Calculated properties

Al4GeS7 [Pmn21, #31] by r2SCAN → single-axis rms displacement u_rms (Al, 298 K) 0.108 Å, single-axis rms displacement u_rms (Ge, 298 K) 0.126 Å, single-axis rms displacement u_rms (S, 298 K) 0.142 Å
MgHg2Se2S [Cmc21, #36] by r2SCAN+rVV10 → single-axis rms displacement u_rms (Mg, 298 K) 0.135 Å, single-axis rms displacement u_rms (Hg, 298 K) 0.198 Å, single-axis rms displacement u_rms (Se, 298 K) 0.147 Å, single-axis rms displacement u_rms (S, 298 K) 0.131 Å
Mn2CrVSe6 [R3, #146] by r2SCAN → single-axis rms displacement u_rms (Mn, 298 K) 0.092 Å, single-axis rms displacement u_rms (Cr, 298 K) 0.085 Å, single-axis rms displacement u_rms (V, 298 K) 0.090 Å, single-axis rms displacement u_rms (Se, 298 K) 0.092 Å
NaCu(SO4)F [C2/c] by r2SCAN → single-axis rms displacement u_rms (Na, 298 K) 0.234 Å, single-axis rms displacement u_rms (Cu, 298 K) 0.100 Å, single-axis rms displacement u_rms (S, 298 K) 0.090 Å, single-axis rms displacement u_rms (O, 298 K) 0.117 Å, single-axis rms displacement u_rms (F, 298 K) 0.121 Å
Mn3TiS6 [R3, #146] by r2SCAN → single-axis rms displacement u_rms (Mn, 298 K) 0.093 Å, single-axis rms displacement u_rms (Ti, 298 K) 0.098 Å, single-axis rms displacement u_rms (S, 298 K) 0.095 Å
Cd3O2S [Cc, #9] by r2SCAN → single-axis rms displacement u_rms (Cd, 298 K) 0.127 Å, single-axis rms displacement u_rms (O, 298 K) 0.114 Å, single-axis rms displacement u_rms (S, 298 K) 0.129 Å
CoCrS2 [P-4m2, #115] by r2SCAN+rVV10 → single-axis rms displacement u_rms (Co, 298 K) 0.095 Å, single-axis rms displacement u_rms (Cr, 298 K) 0.094 Å, single-axis rms displacement u_rms (S, 298 K) 0.098 Å
Sr2SnS4 [Ama2, #40] by r2SCAN+rVV10 → single-axis rms displacement u_rms (Sr, 298 K) 0.133 Å, single-axis rms displacement u_rms (Sn, 298 K) 0.100 Å, single-axis rms displacement u_rms (S, 298 K) 0.116 Å